| Compound | Space group | Theory | Theoretical electronic band gap [eV] |
|---|---|---|---|
| C4 Si3 W1 | Amm2 | DFT-PBEsol | 0.00 |